Simulation summary

At the PBEsol level, the (10-1) surface of N6Zr5 (C2/m, No. 12) shows a work function of 2.86 eV.